First-principles data

When YAgTe2 (P3m1) is calculated with r²SCAN+rVV10, the total magnetic moment per atom is 0.00 μB/atom.